Simulation summary

| formula | case | theory | remark | passivation reaction energy referenced to molecular O2 (EF at Si mid-gap, negative = exothermic) [eV] | ΔEr of passivation by H2O releasing H2 (ΔEr < 0 exothermic), EF = midgap of Si [eV] |
|---|---|---|---|---|---|
| Si dangling bond (backed by two Si and one O) with added O near the interface of HfO2/SiO2 on Si(001) | top interface SiO2/Si(001), no. 1, 0.6 Å on the Si side | r2SCAN | one site in one model; the site was built around H, so may be tight; a lower structure may be missing; the passivant also bonds to other atoms; the defect moves or rebonds away from this site; not checked against measurements | -3.91 | -1.43 |
| N-vacancy center plus extra O in the near-interface region of the Si3N4/Si(001) structure | a-Si3N4 side of interface 1, d = 2.1 Å | HISS | one site in one model; a lower state of another sort isn't counted; not checked against measurements | -6.35 | -3.59 |